{"compound": "rhombohedral LiNbO3", "space_group": "R3c", "system": "bismuth dopant on a niobium site", "method": "r²SCAN", "distance from the Bi atom to its nearest neighbour, O (charge 0) [Å]": 2.05, "displacement of the Bi atom from the lattice site (charge 0) [Å]": 0.06, "distance from the Bi atom to its nearest neighbour, O (charge -2) [Å]": 2.20, "displacement of the Bi atom from the lattice site (charge -2) [Å]": 0.05}
{"compound": "ferroelectric LiTaO3", "space_group": "R3c", "system": "bismuth dopant on a tantalum site", "method": "DD-RSH-CAM", "remark": "this charge state isn't settled", "distance from the Bi atom to its nearest neighbour, O (charge -2) [Å]": 2.20, "displacement of the Bi atom from the lattice site (charge -2) [Å]": 0.06}
{"compound": "cubic Sc2O3", "space_group": "Ia-3", "system": "bismuth dopant on a scandium site, Wyckoff 8a site, 6-fold coordinated by O, mean neighbour distance 2.12 Å", "method": "r²SCAN", "distance from the Bi atom to its nearest neighbour, O (charge +2) [Å]": 2.09, "displacement of the Bi atom from the lattice site (charge +2) [Å]": 0.01}